Simulation summary

| Compound | Symmetry | Method | Electron MFP at room temperature (r²SCAN, incl. SOC correction if any) [nm] | r2SCAN electron-phonon resistivity at room temperature, SOC-corrected where applicable [uOhm cm] | Line resistivity at 8 nm linewidth and 300 K (square cross-section, r2SCAN with any spin-orbit coupling correction) [uOhm cm] | r2SCAN Drude scattering time τ of electrons at room temperature, including any SOC correction [fs] | Resistivity anisotropy ρ_max/ρ_min | Lowest principal resistivity ρ_min at room temperature (phonon scattering only) [uOhm cm] |
|---|---|---|---|---|---|---|---|---|
| SrMgZnSn2 | P4/nmm | the Boltzmann equation for a metal (on r²SCAN's electron-phonon coupling, with PBEsol's spin-orbit correction) | 12.9 | 22.90 | 40.2 | 11.9 | 18.85 | 15.67 |